{"formula": "Ca3Al2F12", "sg": "Ia-3d", "xc": "DFT-r2SCAN", "rigidity modulus [GPa]": 35, "E-modulus [GPa]": 89}
{"formula": "MnMo3", "sg": "No. 225", "xc": "DFT-r2SCAN", "rigidity modulus [GPa]": 87, "E-modulus [GPa]": 229}
{"formula": "defect chalcopyrite cadmium gallium telluride", "sg": "No. 82", "xc": "DFT-r2SCAN", "rigidity modulus [GPa]": 18, "E-modulus [GPa]": 44}
{"formula": "Bi2O21S6", "sg": "No. 2", "xc": "r2SCAN+rVV10", "rigidity modulus [GPa]": 20, "E-modulus [GPa]": 52}
{"formula": "KFeSe2", "sg": "C2/c", "xc": "r2SCAN+rVV10", "rigidity modulus [GPa]": 11, "E-modulus [GPa]": 29}
{"formula": "AgPdRbSe2", "sg": "No. 11", "xc": "r2SCAN+rVV10", "rigidity modulus [GPa]": 15, "E-modulus [GPa]": 40}
{"formula": "CaCu3MnO12Tc3", "sg": "No. 148", "xc": "r2SCAN+U", "rigidity modulus [GPa]": 97, "E-modulus [GPa]": 252}
{"formula": "SiP2O7", "sg": "C2/c", "xc": "DFT-r2SCAN", "rigidity modulus [GPa]": 53, "E-modulus [GPa]": 138}
{"formula": "ZnMn2(PO4)2·H2O", "sg": "No. 14", "xc": "r2SCAN+U", "rigidity modulus [GPa]": 38, "E-modulus [GPa]": 99}
{"formula": "AlMn2W", "sg": "No. 225", "xc": "DFT-r2SCAN", "rigidity modulus [GPa]": 79, "E-modulus [GPa]": 203}
{"formula": "AgAlI4", "sg": "No. 82", "xc": "DFT-r2SCAN", "rigidity modulus [GPa]": 5, "E-modulus [GPa]": 12}
{"formula": "alpha-ThSi2-type lanthanum disilicide", "xc": "DFT-r2SCAN", "rigidity modulus [GPa]": 42, "E-modulus [GPa]": 108}